First-principles data

| Crystal | Space group | Functional | Result |
|---|---|---|---|
| NaCuO₂ (sodium cuprate(III)) | #12 | GW (G₀W₀@HSE06) | computed band gap 3.23 eV |
| Mn₅CuGa₄ | #123 | r²SCAN | G 58 GPa; modulus of elasticity 146 GPa |
| CaZrGeO₅ | #2 | HSE | computed lowest direct bandgap 5.64 eV |
| CaNi₄B₄ | #86 | r²SCAN | B_0 187 GPa |